Simulation summary

With B3LYP-D4/C-PCM with 12 explicit outer waters, we obtain for [Hf(C2H5NO2)(OH)2(H2O)3]2+ (solvent: water) (pentagonal bipyramidal, singlet, ligand bound by 2 carboxyl O, protonated at amine N; ligand, in any protonation state: glycinate) a mean bond length from Hf to the ligand's carboxyl O of 2.317 Å, a mean bond length from Hf to hydroxide of 2.028 Å, a mean bond length from Hf to water of 2.220 Å, a number of hydrogen bonds donated to the outer waters of 9 and a number of hydrogen bonds accepted from the outer waters of 3.
With DD-PBE0 on HSE06 geometries, we obtain for a P_Si-V_Si pair in zinc-blende Si0.5Ge0.5 (an ordered alloy, charge 0, spin 1/2, about C1 symmetry, nucleus: Ge with 3 Si at 2.42 to 2.50 Å, 3.64 Å from the atom with the most spin) (remark: the ground state is unsure) a net spin on the atom (in its Voronoi cell) of 0.049 electrons.
With ωB97X-D3(BJ), we obtain for gaseous Hf(MeCp)⁻ (triplet, anion of: (methylcyclopentadienyl)hafnium) (remark: a ground state's spin is unsure; more diffuse functions might bind the anion more) a Hirshfeld charge on the Hf atom of -0.39 e, a Hirshfeld charge on the methylcyclopentadienyl ligand of -0.61 e, a Hirshfeld spin population on the Hf atom of 1.41 and a Hirshfeld spin population on the methylcyclopentadienyl ligand of 0.59.
With r²SCAN ΔSCF on r²SCAN+rVV10 geometries, we obtain for a Si atom (in H7NSi3; bonded to 2 H and N, and to Ni of the surface) of reacted trisilylamine (split into H7NSi3 (on Al and Ni) and 2 × H (on Ni)) on bare NiAl (110) substrate (adsorbed at a surface density of 1.08 × 10¹⁴ per cm²) (remark: its lab check passed, but had no case like this; other products may be lower) a core-level Si 2p3/2 binding energy (from the Fermi level, calibrated to one measured line) of 100.26 eV.
With harmonic transition-state theory on optB88-vdW//rev-vdW-DF2, we obtain for the elementary step CH3CH(O)CHN(CH2)CH2* + * → CH3CHCHN(CH2)CH2* + O* on NiSi2(111) with Si termination (remark: the same calculation in rev-vdW-DF2 missed its lab check on barriers) a log10 of the forward rate constant in s⁻¹ (200 °C) of 3.0, a log10 of the forward rate constant in s⁻¹ (300 °C) of 4.9 and a log10 of the forward rate constant in s⁻¹ (400 °C) of 6.2.
With DFT-HSE06, we obtain for near-interfacial V_O in an amorphous HfO2/Al2O3 bilayer, both layers amorphous (1.7 Å from interface 2 in a-HfO2, coordinated by 1 Al and 2 Hf) (remark: one site in one model; the glass itself may hold the carrier; includes a wider rearrangement of the stack; the carrier is trapped on other atoms nearby; not converged with the cell's size; this method missed its lab check; includes rebonding) a vertical level above valence band of amorphous HfO2 (charge 0 to +1) of 1.72 eV, a relaxation energy after the vertical transition (charge 0 to +1) of 3.12 eV and a mass-weighted displacement ΔQ between the charge states (+1/0) of 28.3 amu^½ Å.
With harmonic transition-state theory on RPBE//rev-vdW-DF2, we obtain for *NH3 → *NH2 + *H on the N/Ti-terminated TiN(100) facet a log10 of the forward rate constant in s⁻¹ (200 °C) of 1.9, a log10 of the forward rate constant in s⁻¹ (300 °C) of 3.7, a log10 of the forward rate constant in s⁻¹ (400 °C) of 4.9, a log10 of the backward rate constant in s⁻¹ (300 °C, per site at unit coverages) of 8.1 and a log10 of the reaction probability per collision from the gas (300 °C) of -9.0.
With r²SCAN on r²SCAN+rVV10 geometries, we obtain for a Zr atom (in C4H14N3Zr; bonded to 3 N, and to 2 O of the surface) of the adsorbed product of the step O-Zr(NMe2)3* + NH3 → O-Zr(NH2)(NMe2)2* + HNMe2 (earlier: Zr(NMe2)4 binds at O-H and loses NMe2 as HNMe2) on SiO2(101) (α-cristobalite, single SiOH: 4.9 nm⁻²) (adsorbed at a surface density of 0.61 × 10¹⁴ per cm²) (remark: the product may have lower forms) a Bader charge of Zr (ground state) of 2.46 e, a Bader charge of Zr (with the core hole, counting its charge) of 2.41 e and an adsorbate's gain of Bader electrons with the core hole (which overstates the charge transfer) of 0.22.
Calculations on the reaction Ru(tmm)(CO)3 → Ru(tmm)(CO)2* + CO* (Ru(tmm)(CO)3 = tricarbonyl(trimethylenemethane)ruthenium) at a full inhibitor layer of methanesulfonic acid (bound by MeSO3H → CH3SO3* + ½ H2; 5.7 per nm²) on clean Ru(0001) (surface cell area 1.57 nm², p = 10 Pa) with transition-state theory on rev-vdW-DF2//r²SCAN+rVV10 (remark: not checked against measurements; a structure isn't fully relaxed; an inhibitor lifts off the surface, over an unknown barrier; from a constrained structure, not a true saddle; includes a rearrangement of the surface; the final products' energy is unknown; the inhibitors move aside, over an unknown barrier; with estimated vibrations) yield a log10 of the net rate per site in s⁻¹, ignoring competing reactions (150 °C) of -53.8, a log10 of the net rate per site in s⁻¹, ignoring competing reactions (250 °C) of -43.8 and a log10 of the net rate per site in s⁻¹, ignoring competing reactions (350 °C) of -36.9.
With PBE0-D3(BJ), we obtain for the gas-phase reaction MoCl5(NMe3) → MoCl5 + NMe3 a Mo-N distance to the leaving ligand in the reactant of 2.451 Å, a total Wiberg-Mayer bond order to the leaving ligand of 0.30, a relaxed force constant of the bond that breaks of 64 N/m, a Bader charge on the leaving ligand in the reactant of 0.16 e and an electronic dissociation energy to unrelaxed fragments of 161 kJ/mol.
With HSE06 ΔSCF on r²SCAN geometries, we obtain for a C_i-H_i pair in 4H-carborundum (4H polytype, charge -1, on the C site with 4 Si at 1.88 to 1.90 Å, atom: C with 1 C at 1.47 Å and 3 Si at 1.76 to 1.94 Å, bonded to the defect's own C) (remark: such values missed their lab check) a core-level C 1s binding-energy shift (relative to the same site in the perfect crystal) of -1.54 eV and a core-level C 1s binding-energy shift (relative to the mean over C's sites in the perfect crystal) of -1.57 eV.
Calculations on the metal atom (of those within 4 Å) whose 1s level changes most at an O vacancy (charge +2) in non-crystalline In-Zn oxide of metal composition In:Zn = 1:1 with HSE06 on r²SCAN geometries (remark: such values missed their lab check, which had only other elements; a learned potential made the glass; some sites aren't minima in HSE06; some sites include a lasting rearrangement of the glass) yield a size of the quadrupole coupling C_Q of ¹¹⁵In (mean over 7 sites where that is In) of 278 MHz, a size of the quadrupole coupling C_Q of ¹¹⁵In (lowest of 7 sites where that is In) of 186 MHz, a size of the quadrupole coupling C_Q of ¹¹⁵In (highest of 7 sites where that is In) of 421 MHz and a scatter (1σ) of the size of the quadrupole coupling C_Q of ¹¹⁵In (over 7 sites where that is In) of 83 MHz.
Calculations on the band of the O-H stretch of hydrogen-bonded OH bonded to two Al (the 3rd highest in wavenumber of 3 such; one mode per cell) at the reacting site after the step O-H* + SiMe3Cl → O-SiMe3* + HCl on hydroxylated α-Al2O3(0001) surface with 15.3 bridging OH groups per nm² (simulation cell of 1.4 nm²) with DFT-PBEsol (remark: the product may have lower forms) yield a mean length of the stretching bonds of 0.978 Å.
With scalar-relativistic PBE0, we obtain for a free pair of neutral copper and silver atoms (lowest electronic state found, unrestricted calculation) (remark: unlike r2SCAN's) a net number of unpaired spins (0.3 Å apart) of 2.
Calculations on an unsupported 6-cation-layer (001) slab cleaved from ferroelectric o-HfO2 (Pca21) (polar axis c, each side gains 3 H2O for every 26 Å² cell, face names follow the film's polarization when cut) with HSE06 on r²SCAN+rVV10 geometries (remark: not checked against measurements) yield an energy of the crystal that it was cut from relative to the bulk monoclinic (P21/c) phase of 72.4 meV per cation.
Calculations on the formation of CrO(NH2)(OH)Cl2 from CrO2Cl2 and NH3 via gas-phase addition with transition-state theory with Eckart tunneling on ωB97M-V//ωB97X-D3(BJ) (remark: not checked against measurements; may be far slower at low pressure) yield a log10 of the reaction probability per collision (100 °C, high-pressure limit) of -24.7, a log10 of the reaction probability per collision (200 °C, high-pressure limit) of -20.5, a log10 of the reaction probability per collision (300 °C, high-pressure limit) of -17.6 and a log10 of the reaction probability per collision (400 °C, high-pressure limit) of -15.6.
Calculations on Al0.75Sc0.25N in the flat-layer P6_3/mmc-type hexagonal structure (planarity imposed), 16.7% of cation sites occupied by Ga (film constrained in plane to the (0001) net of the wurtzite phase, equibiaxial strain 0%, alloy modeled by one Al28Sc12Ga8N48 SQS) with r²SCAN+rVV10 yield a mean Bader charge of Al of 2.52 e, a mean Bader charge of Ga of 1.71 e, a mean Bader charge of Sc of 1.86 e and a mean Bader charge of N of -2.22 e.
Calculations on the reaction SiH3Cl(g) → SiH2Cl* + H* (dissociative adsorption) at two bonded surface atoms (bare Ge and bare Ge) on H-covered Ge(110) surface, apart from the reacting sites (surface supercell of 1.36 nm²) with transition-state theory on HSE06-D3(BJ)//r²SCAN+rVV10 (remark: r2SCAN+rVV10 missed its lab check on barriers) yield a log10 of the rate of crossing the barrier in s⁻¹ (from the gas at 1 Torr, per free site, 300 °C) of -0.1, a log10 of the rate of crossing the barrier in s⁻¹ (from the gas at 1 Torr, per free site, 400 °C) of 0.1, a log10 of the rate of crossing the barrier in s⁻¹ (from the gas at 1 Torr, per free site, 500 °C) of 0.3, a log10 of the rate constant of crossing the barrier in s⁻¹ (from the adsorbed state, 300 °C) of 6.3, a log10 of the rate constant of crossing the barrier in s⁻¹ (from the adsorbed state, 400 °C) of 7.1 and a log10 of the rate constant of crossing the barrier in s⁻¹ (from the adsorbed state, 500 °C) of 7.7.
With DFT-r2SCAN, we obtain for polar orthorhombic (Pca21) Hf0.5Zr0.5O2 with Cr on 12.5% of the cation sites and compensating vacancies on 3.12% of the O sites (unstressed, one Hf14Zr14Cr4O62 special quasi-random structure, single-domain, long axis labelled 1, positive 3 along the polarization relative to the fluorite parent phase) (remark: not checked against measurements) an elastic constant C11 of 292 GPa, an elastic constant C22 of 367 GPa, an elastic constant C33 of 342 GPa, an elastic constant C23 of 117 GPa, an elastic constant C13 of 79 GPa and an elastic constant C12 of 120 GPa.
With DFT-r2SCAN, we obtain for Ag at an W site in a-Ta40W35Si25 (avg. over sites) (remark: not checked against measurements; a learned potential made the glass; only 2 sites gave a value) a substitution energy (against bulk Ag and bulk W) of 1.15 eV.
Calculations on an O atom (bonded to 1 Ga and 2 Zn; to 1 Ga and 3 Zn without the defect; 1.88 Å from the defect) at interstitial H (charge -1; as a hydroxyl; nearest metals Ga at 2.4 Å, In at 2.5 Å, Zn at 2.6 Å, In at 2.6 Å and Ga at 3.5 Å) in amorphous InGaZnO4 generated with a cooling rate of 3 K/ps with DFT-r2SCAN (remark: not checked against measurements; a learned potential made the glass; metals trap two of the electrons, and in HSE06 such forms are almost never as stable as charge +1; includes a lasting rearrangement of the glass; without the cell's charged background, about 0.2 eV higher per unit of positive charge; with the core hole its sign may differ) yield an initial-state O 1s binding-energy shift (relative to its element's mean in the defect-free film) of 0.01 eV and an initial-state O 1s binding-energy shift (relative to the same atom without the defect) of -0.29 eV.
With one-shot HSE06 on r²SCAN+rVV10 orbitals and geometries, we obtain for a (11-20) slab in vacuum with 10 cation layers cleaved from bulk wurtzite GaN (space group P6_3mc) (3 HF adsorbed on each surface per 29 Å² cell) (remark: not checked against measurements) a surface energy (mean of both faces, relative to the crystal and free HF at 0 K) of -1.07 J/m2, an energy relative to the bulk wurtzite (P63mc) phase and free HF at 0 K of -191.4 meV per cation and an energy change from the bare film (per HF taken up, negative if favorable) of -1.754 eV.
Calculations on Ta_Si in Si (elemental silicon) (most stable geometry for each charge state) with DFT-HSE06 yield a lowest principal value of the elastic dipole (positive if it expands the crystal) (charge 0) of 5.2 eV, a middle principal value of the elastic dipole (positive if it expands the crystal) (charge 0) of 5.2 eV and a highest principal value of the elastic dipole (positive if it expands the crystal) (charge 0) of 8.5 eV.
With scalar-relativistic r²SCAN, we obtain for a free pair of neutral oxygen and xenon atoms (lowest electronic state found, unrestricted calculation) an expectation value of S² (1.8 Å apart) of 0.00, an expectation value of S² (2 Å apart) of 0.00, an expectation value of S² (2.2 Å apart) of 2.01, an expectation value of S² (2.4 Å apart) of 2.01, an expectation value of S² (2.6 Å apart) of 2.01 and an expectation value of S² (2.8 Å apart) of 2.01.